Calculated properties

With B3LYP-D4/C-PCM with no outer waters, we obtain for [Au(C3H4N2)2]⁺ dissolved in water (linear, singlet, ligand bound by 2 ring N, protonated at ring N ×2; ligand, in any protonation state: imidazole) a N–H bond length of the H with the most positive partial charge of 1.019 Å, a zero-point vibrational energy (ZPVE) of 387.0 kJ mol⁻¹ and a co-ordination number of the gold centre of 2.